Simulation summary

LDA run on Sn2CuAs3 (Cc), (010) face, 6.2 Å thick layer (remark: doubtful) finished: work function Φ = 5.0 eV
HSE run on Mg2Ba3 (P4/mmm), (110) face, 6.0 Å thick layer finished: work function Φ = 2.4 eV